Simulation summary

compound & space group & system & method & remark & highest optical phonon frequency at Γ [1/cm] \\
\hline
TaPt & P4/mmm, tetragonal & - & LDA & without LO-TO splitting & 167 \\
Ti$_{2}$Mo$_{2}$SSe$_{7}$ & P3m1, trigonal & - & rVV10 & without LO-TO splitting & 387 \\
Ba$_{4}$N$_{2}$HBr & R$\bar{3}$m, rhombohedral & biaxially strained by +1.5% in the (0001) plane & r2SCAN & without LO-TO splitting & 711 \\
YPt$_{3}$P & P4mm, tetragonal & biaxially strained by -1% in the (001) plane & r2SCAN & without LO-TO splitting & 449 \\
ordered Mg₀.₇₅Cd₀.₂₅S₀.₂₅Se₀.₂₅Te₀.₅ & Cm, No. 8 & 4 GPa & r2SCAN & without LO-TO splitting & 355 \\
CaGe & Cmcm, orthorhombic & biaxially strained by +1.5% in the (001) plane & HSE06 & without LO-TO splitting & 221 \\
HfSn$_{2}$O$_{6}$ & P$\bar{3}$1m, trigonal & uniaxial strain ε = +1.2% along [0001] & LC-ωPBE & without LO-TO splitting & 756 \\
VRuGe & P$\bar{6}$m2, hexagonal & - & r2SCAN & without LO-TO splitting & 292 \\